First-principles data

Q: What does r2SCAN give for Li3AcN2 (Ia-3, no. 206)?
A: The total magnetic moment per atom is 0.00 μB/atom.

Q: What does r2SCAN+rVV10 give for LiMgBeAlTe4 (I-4)?
A: The mass per unit volume is 4.21 g/cm^3, the decomposition energy ΔEd (compound minus competing phases) is 20 meV per atom and the cohesive energy (E_coh) is 3.39 eV atom⁻¹.

Task: estimate the r2SCAN result for NaBC (P-6m2, no. 187).
Answer: total magnetic moment per atom 0.00 μB/atom

Q: What does r2SCAN give for Ge2SeS2 (P21/c)?
A: The bulk elastic modulus is 12 GPa.